α-PbO₂ phase of TiO₂ with 2 neodymium in place of titanium and 1 oxygen vacancy per 12 formula units, minimum-energy configuration among those examined, at zero applied stress | HSE06 on r2SCAN+rVV10 geometries (remark: the same calculation in r2SCAN+rVV10 missed its lab check; the rutile cell is partly reconstructed; the rutile cell can't hold a distortion that may lower it; the α-PbO2-type cell is partly reconstructed; these methods wrongly put other TiO2 phases below rutile; the α-PbO2-type cell's phonons weren't tested) | energy relative to rutile -116.9 meV per formula unit
brookite TiO2 with 2 Gd for Ti and 1 O vacancy in 8 formula units, lowest arrangement found, stress-free | PBEsol (remark: the same calculation in r2SCAN+rVV10 missed its lab check; the brookite cell is partly reconstructed; these methods wrongly put other TiO2 phases below rutile; the brookite cell's phonons weren't tested) | energy relative to rutile -171.4 meV per formula unit
anatase TiO₂ co-doped with 1 Sc and 1 Ta on Ti sites per 16 formula units, minimum-energy configuration among those examined, at zero applied stress | PBEsol (remark: the same calculation in r2SCAN+rVV10 missed its lab check; these methods wrongly put other TiO2 phases below rutile) | energy relative to rutile -56.0 meV per formula unit
anatase TiO2 with 1 Hf for Ti in 8 formula units, stress-free | PBEsol (remark: the same calculation in r2SCAN+rVV10 missed its lab check; these methods wrongly put other TiO2 phases below rutile) | energy relative to rutile -62.9 meV per formula unit